Calculated properties

Calculations on CrVBi2 (P-3m1) with GGA-PBEsol yield an atomic volume of 21.7 Å3/atom.